PBEsol+U predicts that HgZn₃Se₂Te₂ in P3m1 (-3% biaxial strain in the (0001) plane) has an energy relative to the unstrained cell of 14.65 meV/atom and a mean in-plane stress, positive in tension of -3.073 GPa.